Calculated properties

SevenNet-0 (machine-learned potential) gives LaCu2GaSn [P4/nmm] a ΔHf of -0.48 eV/atom.

r2SCAN+D3(BJ)+SOC gives BaRhPd₂Ga₄ [R-3m] (remark: doubtful: it includes the strain energy of another functional's geometry) a ΔHf of -0.64 eV/atom.

r2SCAN+SOC predicts that PtTe₅ [Cmmm] (remark: doubtful: it includes the strain energy of another functional's geometry) has a ΔHf of -0.12 eV/atom.

r2SCAN+SOC predicts that W₂AlGe₃ [Amm2] has a ΔHf of 0.05 eV/atom.

PBEsol gives MnFeGe [Pmmn] a ΔHf of -0.13 eV/atom.

HSE06 predicts that SrScCuTe₃ [Cmcm] has a ΔHf of -1.33 eV/atom.

r2SCAN+D3(BJ) predicts that FeTaNbS₆ [P1] has a ΔHf of -1.03 eV/atom.

MS-PBEl gives Au2SnBi [P-6m2] (remark: doubtful: it includes the strain energy of another functional's geometry) a ΔHf of -0.15 eV/atom.

PBEsol gives SnS2 [Fd-3m] a ΔHf of -0.43 eV/atom. When SnS2 (P-3m1) is measured, the formation enthalpy is -153.5 kJ/mol, or -0.5303 eV/atom (298 K).

PBEsol gives Pu₄Sb₃P [Pm-3m] a ΔHf of -0.77 eV/atom.

MACE-MPA-0 (machine-learned potential) predicts that Be2Mg5ZnS8 [C2] has a ΔHf of -1.22 eV/atom.

HSE06 gives Sn₆Te₃Se₂ [C2/m] (remark: doubtful: it includes the strain energy of another functional's geometry) a ΔHf of -0.17 eV/atom.